At the ωB97X-D3(BJ) level, the pre-reaction complex of the gas-phase protolysis RhCl(PF3)2 + HN(CH3)2 → Rh(N(CH3)2)(PF3)2 + HCl (singlet state) shows a scissile Rh–Cl bond distance of 2.34 Å, a rhodium-chlorine bond order from Mayer analysis for the bond that the reaction breaks of 0.72, a scissile H–N bond distance of 1.02 Å, a hydrogen-nitrogen bond order from Mayer analysis for the bond that the reaction breaks of 0.92, a Rh–N distance (bond formed in the reaction) of 2.15 Å and a bond order (Mayer) of the Rh–N bond formed on going from reactants to products of 0.42.
At the ωB97X-D3(BJ) level, the first-order saddle point on the gas-phase protolysis pathway from RhCl3 + PH3 to Rh(PH2)Cl2 + HCl (reaction path with spin multiplicity 3) shows a d(Rh–Cl) of the breaking bond of 2.51 Å, a bond order (Mayer) of the Rh–Cl bond undergoing cleavage of 0.58, a d(H–P) of the breaking bond of 1.72 Å, a bond order (Mayer) of the H–P bond undergoing cleavage of 0.43, a Rh-P distance (forming bond) of 2.22 Å and a Mayer bond order of the forming Rh-P bond of 1.08.